{"formula": "AcAg2BSe4", "sg": "I222", "xc": "vdW-DF2", "calculated E_g [eV]": 0.00}
{"formula": "Pb3ZnS2Te2", "sg": "R3m", "xc": "DFT-HSE06", "calculated E_g [eV]": 1.26}
{"formula": "TaO", "sg": "P4/nmm", "case": "uniaxial strain ∥ [001]: +2.4%, transverse dimensions constant", "xc": "DFT (LDA)", "calculated E_g [eV]": 0.00}
{"formula": "Mg3CdO4", "sg": "Cmmm", "case": "at 10 GPa", "xc": "DD-r2SCANH", "calculated E_g [eV]": 5.65}